| Compound | Symmetry | System | Theory | Remark | Result |
|---|---|---|---|---|---|
| rhombohedral yttrium oxyfluoride | R-3m | Ga replacing Y | DD-RSH-CAM | this charge state isn't settled | nearest-neighbor Ga-O distance (charge state -2) 2.24 Å; distance of the Ga atom from the lattice site, charge -2 0.12 Å |
| HZO | Cmmm | Ga replacing Zr | DD-RSH-CAM | this charge state isn't settled | nearest-neighbor Ga-O distance (charge state +3) 1.79 Å; distance of the Ga atom from the lattice site, charge +3 1.34 Å; nearest-neighbor Ga-O distance (charge state -1) 2.04 Å; distance of the Ga atom from the lattice site, charge -1 0.01 Å; nearest-neighbor Ga-O distance (charge state -3) 2.30 Å; distance of the Ga atom from the lattice site, charge -3 0.00 Å |
| cubic Sc2O3 | Ia-3 | Ga on Sc's site, on the 8a site with 6 O neighbours at a mean 2.12 Å | DD-RSH-CAM | this charge state isn't settled | nearest-neighbor Ga-O distance (charge state -2) 2.37 Å; distance of the Ga atom from the lattice site, charge -2 0.26 Å |
| zirconia | P42/nmc | Ga replacing Zr | HSE06 | - | nearest-neighbor Ga-O distance (charge state +1) 1.86 Å; distance of the Ga atom from the lattice site, charge +1 0.45 Å; nearest-neighbor Ga-O distance (charge state -1) 1.90 Å; distance of the Ga atom from the lattice site, charge -1 0.00 Å; nearest-neighbor Ga-O distance (charge state -3) 2.38 Å; distance of the Ga atom from the lattice site, charge -3 0.00 Å |